DFT results

1. LiUCo2B8 [Pmc2_1, #26], (110) facet: r2SCAN meta-GGA surface formation energy 2.17 J/m2
2. monoclinic La2NiMnO6, double counting: following, bands: r2scan, kelvin: 600, wavelength: 633: r2SCAN+DMFT at 600 K with no U on the anions, paramagnetic, at long wavelengths zero-frequency electronic refractive index n(0) within DMFT 2.36